crystal  space group  method  result
Co1 Fe2  Cmmm  r2SCAN  net magnetic moment μ 2.43 μB per atom
Y6InAl2  Immm  r2SCAN  N(EF) 0.58 per eV per atom